Calculated properties

Calculations on trigonal Be<sub>7</sub>CdS<sub>5</sub>Se<sub>3</sub> in P3m1, no. 156 with r2SCAN+SOC yield a volume of 17 Å³ per atom.